Simulation summary

crystal, space group, case, method, remark, substitutional energy [eV]
MoGeSi, I4mm, "Ga substituting for Si, 1 in 9", AM05, doubtful: it includes the strain energy of another functional's geometry, 0.56